First-principles data

gaseous GeF3Br, name: bromotrifluorogermane by ωB97M-V without VV10//ωB97X-D3(BJ) (remark: not checked against measurements) -> electronic contribution to the mean static polarizability 7.16 Å^3
c-elemental silicon, interstitial W atom (W_i), q = +1, S = 1/2, approximately C_3v symmetry by hybrid DFT (HSE06) (remark: sensitive to the k-mesh) -> total net spin on silicon atoms 0.60 electrons, total net spin on tungsten atoms 0.40 electrons
gas-phase dissociation iPrNH2 → CH3CHNH2 + CH3, parent molecule: isopropylamine by r2SCAN-D4//ωB97X-D3(BJ) (remark: not checked against measurements) -> bond dissociation energy D_0 3.10 eV
reaction Ti(N(CH3)2)3Cp(g) + 3 SiH3Cl(g) → TiSi2(s) + SiHCl3(g) + 3 CH3NCH2(g) + 5/2 C2H4(g) + 3 H2(g) by rev-vdW-DF2 (remark: this method missed its lab check, putting depositions too far uphill) -> electronic contribution to the reaction energy 3.61 eV, reaction Gibbs energy at 200 °C with all gaseous species at partial pressures of 1 bar -0.42 eV, reaction Gibbs energy at 300 °C with all gaseous species at partial pressures of 1 bar -1.20 eV, reaction Gibbs energy at 400 °C with all gaseous species at partial pressures of 1 bar -1.97 eV
bcc Mo(001) / Ni-terminated CsCl-type NiAl(001) junction, sequence from the lowest layer up, 4:5 near-coincidence of surface cells, strains within 0.8%, 27° rotation between one crystal's close-packed rows and the next's by DFT (PBEsol) (remark: the same calculation in r2SCAN missed its lab check; an idealized interface) -> work of adhesion between lower Mo and upper NiAl 4.40 J/m²
iridium (space group Fm-3m), substitutional S (Ir site) at the 1/2⟨110⟩ dislocation of edge character, Burgers vector b = 1/2⟨110⟩, ξ = ⟨112⟩, glide on (111), linear defect density of 1 per 9.4 Å by DFT (PBEsol) -> dNN(S) in the bulk 2.36 Å, Löwdin charge of S in the bulk 0.05 e
bixbyite In2O3 (space group Ia-3), Fe on In's site, on the 8a site with 6 O neighbours at a mean 2.18 Å by hybrid DFT (HSE06) (remark: this charge state isn't settled) -> nearest-neighbour Fe–O distance, charge state +2 1.91 Å, off-centre displacement of the Fe atom at charge +2 0.00 Å, nearest-neighbour Fe–O distance, charge state +1 1.89 Å, off-centre displacement of the Fe atom at charge +1 0.00 Å, nearest-neighbour Fe–O distance, charge state 0 2.08 Å, off-centre displacement of the Fe atom at charge 0 0.00 Å
the gas-phase dissociation InMe(NEtMe)⁺ → In(NEtMe) + CH3⁺ by ωB97M-V//ωB97X-D3(BJ) (remark: not checked against measurements) -> 0 K dissociation energy 4.67 eV
gas-phase dissociation Ni(EtCp)H⁺ → Ni(EtCp)⁺ + H by ωB97M-V//ωB97X-D3(BJ) (remark: not checked against measurements; a ground state's spin is unsure) -> 0 K dissociation energy 1.91 eV
gaseous WFCl4⁻, triplet, anion of: tetrachlorofluorotungsten by ωB97X-D3(BJ) -> θ_max(Cl–W–F) 121 °
H-elimination step cyclo[CCH2CH2CH(O)CHCH2CH2CH]* → cyclo[CCH(O)CH2CH2CCHCH2CH2]* + H* on an Rh(211) slab by rev-vdW-DF2 -> breaking C-H bond distance at the TS 1.50 Å, rigid-slab imaginary frequency at the first-order saddle point, given as a positive number 695 cm-1, Q_ads^TS (Bader, net) -0.64 e, ZPVE correction to the forward barrier height -0.11 eV
Si-doped monoclinic Hf0.5Zr0.5O2 (P21/c) with 6.25% of cation sites substituted, fully relaxed Hf15Zr15Si2O64 supercell, one special quasi-random structure by DFT-LDA (remark: not checked against measurements) -> relative energy with respect to the ferroelectric Pca2_1 phase -41.1 meV per formula unit
hydroxyl-covered monoclinic HfO2(-111) with OH densities of 2.3 nm⁻² (terminal) and 2.3 nm⁻² (bridging), C atom (in C6H17HfN2; bonded to 2 H, N and C; one of 2 alike) of the adsorbed product of the step O-Hf(NEtMe)3* → O-HfH(NEtMe)2* + MeN=CHMe (earlier: Hf(NEtMe)4 binds at O-H and loses NEtMe as HNEtMe), θ = 0.76 nm⁻² by r2SCAN on r2SCAN+rVV10 geometries (remark: the product may have lower forms) -> initial-state Bader charge of C (no core hole) 0.40 e, Bader charge of C with the core hole (hole charge included) -0.72 e, Bader electrons gained by the adsorbate upon core-hole creation (overestimates the charge transfer) 0.16, range of initial-state C 1s core-level shifts among like atoms (max − min) 0.18 eV
clean Mo(110), ordered monolayer of the sulfonic acid C8H18O3S (R-SO3H → RSO3* + ½ H2, R = octyl) by BEEF-vdW on rev-vdW-DF2 geometries (remark: not checked against measurements; a small difference, which magnifies errors) -> differential reaction energy per molecule from 3.58 to 4.09 molecules/nm² (negative = favorable) -2.8 eV, differential reaction energy per molecule from 4.09 to 4.77 molecules/nm² (negative = favorable) -1.9 eV
rutile germanium(IV) oxide, diffusion of O-site F via O vacancies, path: the lowest for long-range travel along one line, charge +3 by DFT (r2SCAN) (remark: the pair may not be bound; a rival form or path lies close; not checked against measurements) -> pressure derivative of the migration barrier, dE_m/dP 1.9 Å^3, slope of migration energy vs. tensile biaxial strain in the (001) plane 40 meV/%, minimum strain derivative of the migration barrier over orientations, uniaxial stress along [100] (tensile strain positive) -13 meV/%, upper limit over orientations of the slope of hopping barrier versus tensile strain, uniaxial loading along [100] 34 meV/%
YHg3 (space group P6_3/mmc), geometry optimized at the r²SCAN level by PBEsol + Boltzmann transport with a constant relaxation time (remark: the same calculation in r2SCAN missed its lab check on Hall coefficients for a constant mean free path; the mean Hall coefficient's sign depends on the scattering that is assumed) -> ordinary low-field Hall coefficient RH for B ∥ a at 295 K (negative for electrons) -1.57 ×10⁻¹⁰ m³/C, low-field ordinary Hall coefficient RH at 295 K for B ∥ c -0.048 ×10⁻¹⁰ m³/C, orientation-averaged normal Hall coefficient at 295 K (low field, negative for n-type conduction) -1.06 ×10⁻¹⁰ m³/C